{"compound": "Mn2RuAuSb2", "space_group": "P-4m2", "method": "LDA", "DOS near EF (about ±0.2 eV) [states/eV per atom]": 0.417, "spin polarisation in the vicinity of the Fermi level [%]": 93.36, "maximum local spin moment [μB]": 3.382}
{"compound": "elemental chlorine", "space_group": "C2/m", "method": "r²SCAN-L", "remark": "doubtful", "reciprocal of the direction-averaged inverse hole effective mass [m_0]": 1.301}
{"compound": "Mg2MnWO6", "space_group": "P21/c", "system": "FM state", "method": "GAM", "volume per atom [A^3/atom]": 11.2}
{"compound": "GaB2NP2", "space_group": "P3m1", "system": "fixed GaB2NAs2 cell", "method": "PBEsol", "reciprocal of the direction-averaged inverse hole effective mass [m_0]": 0.347, "GH [GPa]": 112.1, "E_VRH [GPa]": 246.3, "single-crystal elastic constant C11 [GPa]": 267.2, "single-crystal elastic constant C12 [GPa]": 22.49}